Calculated properties

free-standing Hf₀.₅Zr₀.₅O₂ slab (parent phase: antipolar orthorhombic Pbca, orientation: (010), cation layers: 6), layered order with alternate Hf and Zr planes, 10.0 × 5.2 × 5.1 Å reference cell for indices, -3% biaxial lattice strain, no surface passivation; r²SCAN+rVV10 (remark: not checked against measurements); magnitude of the in-plane cation–anion polar displacement at the film center: 0.020 Å; out-of-plane polar displacement of cations relative to anions at the film centre (magnitude): 0.007 Å